Computed values

## BaGa2Se2S2 (Cccm), electrons
HSE06 + spin-orbit coupling results
Seebeck coefficient (1e+18 cm⁻³ doping, 900 K): -547 μV/K
Seebeck coefficient (1e+19 cm⁻³ doping, 900 K): -352 μV/K
Seebeck coefficient (1e+20 cm⁻³ doping, 900 K): -180 μV/K
Seebeck coefficient (1e+21 cm⁻³ doping, 900 K): -74 μV/K

## AgYP2S6 (P-31c, No. 163), CB electrons
r2SCAN + spin-orbit coupling results
Seebeck coefficient (1e+18 cm⁻³ doping, 900 K): -748 μV/K
Seebeck coefficient (1e+19 cm⁻³ doping, 900 K): -550 μV/K
Seebeck coefficient (1e+20 cm⁻³ doping, 900 K): -351 μV/K
Seebeck coefficient (1e+21 cm⁻³ doping, 900 K): -149 μV/K

## Y2Mo4O15 (yttrium molybdenum oxide) (P21/c, No. 14), CB electrons
r2SCAN + spin-orbit coupling results
Seebeck coefficient (1e+18 cm⁻³ doping, 900 K): -748 μV/K
Seebeck coefficient (1e+19 cm⁻³ doping, 900 K): -549 μV/K
Seebeck coefficient (1e+20 cm⁻³ doping, 900 K): -351 μV/K
Seebeck coefficient (1e+21 cm⁻³ doping, 900 K): -155 μV/K

## C40 CrSi2 (P6222)
r2SCAN results
high-frequency dielectric constant ε∞: 26.8
ionic part of the relative permittivity: 27.1
optical refractive index: 5.18
linear birefringence: 0.446
normal-incidence reflectivity from ε∞: 0.457
electronic part of the polarisability (αel): 7.43 Å³ per formula unit
experiment: electronic permittivity 30; CrSi2 (P6222): refractive index 0.314 (at 112.7 nm, polycrystalline film, synchrotron ellipsometry)

## MgPtO3 (R3c)
r2SCAN + spin-orbit coupling results
remark: The undoped crystal's own electrons and holes change the coefficient by 10 μV/K or more up to 10¹⁸ per cm³ at 900 K, and the second set's often at heavier doping and lower temperature too. Those values hang on the gap, and on giving electrons and holes the same relaxation time. r2SCAN usually makes a gap too narrow. HSE06 gives these bands a gap of 2.71 eV
ni(900 K): 1.1e+17 cm^-3

## Zn2GeSiP4 (I-4, No. 82), CB electrons
r2SCAN + spin-orbit coupling results
peak relaxation-time-normalized power factor at room temperature with S at least 100 μV K⁻¹ in absolute value: 4.1 ×10¹⁰ W/(m K² s)
peak relaxation-time-normalized power factor at 600 K with S at least 100 μV K⁻¹ in absolute value: 27 ×10¹⁰ W/(m K² s)

## GaN (gallium nitride) (P42/mnm, No. 136)
r2SCAN results
Ga RMS displacement per axis at 0 K: 0.035 angstrom
N RMS displacement per axis at 0 K: 0.049 angstrom

## MgPt3O6 (Cmmm)
r2SCAN results
directionally averaged high-frequency permittivity: 10.27

## CaSc2MoO6 (calcium scandium molybdenum oxide) (P1, No. 1)
r2SCAN+U and HSE06 results
remark: signs depend on the cell's orientation
piezo constant e11: 0.29 C m⁻²
piezo constant e12: -0.36 C m⁻²
piezo constant e13: -0.02 C m⁻²
piezo constant e14: -0.03 C m⁻²
piezo constant e15: -0.12 C m⁻²
piezo constant e16: -0.02 C m⁻²

## InAsF6 (R-3, No. 148)
r2SCAN results
In RMS displacement per axis at 0 K: 0.064 angstrom
As RMS displacement per axis at 0 K: 0.048 angstrom
F RMS displacement per axis at 0 K: 0.079 angstrom

## Fe5Ni4 (I4/mmm)
PBEsol results
current-weighted electron mean free path at room temperature: 53 nm
spin polarisation of the current towards the majority spin: 98 %

## Al2SeS2 (C2/m, No. 12), for T = 600 K
r2SCAN+rVV10 results
third-order force as a percentage of the second-order force for classical thermal displacements: 24
100 × τ_4ph⁻¹/τ_total⁻¹ for heat-carrying modes: 26
percentage contribution of tunneling to thermal conductivity: 15

## AuInTe2 (I-42m)
r2SCAN and r2SCAN+rVV10 results
high-frequency dielectric constant ε∞: 8.61
ionic part of the relative permittivity: 2.71
optical refractive index: 2.93
linear birefringence: 0.200
normal-incidence reflectivity from ε∞: 0.242
electronic part of the polarisability (αel): 22.8 Å³ per formula unit
experiment: AuInTe2 (amorphous): refractive index 3.8 (film, at 650 nm)

## GaAlS3 (gallium aluminum sulfide) (Cc, No. 9), CB electrons
r2SCAN + spin-orbit coupling results
Seebeck coefficient (1e+18 cm⁻³ doping, 300 K): -403 μV/K
Seebeck coefficient (1e+19 cm⁻³ doping, 300 K): -226 μV/K
Seebeck coefficient (1e+20 cm⁻³ doping, 300 K): -152 μV/K
Seebeck coefficient (1e+21 cm⁻³ doping, 300 K): -88 μV/K

## BaPd2P4 (barium palladium phosphide) (I4/mmm, No. 139), CB electrons
HSE06 + spin-orbit coupling results
Seebeck coefficient (1e+18 cm⁻³ doping, 300 K): 24 μV/K
Seebeck coefficient (1e+19 cm⁻³ doping, 300 K): 25 μV/K
Seebeck coefficient (1e+20 cm⁻³ doping, 300 K): 25 μV/K
Seebeck coefficient (1e+21 cm⁻³ doping, 300 K): -9 μV/K

## C-type Tb2O3, for T = 600 K
r2SCAN results
50% quantile of the κL-weighted phonon frequency distribution: 47 cm^-1
90% quantile of the κL-weighted phonon frequency distribution: 113 cm^-1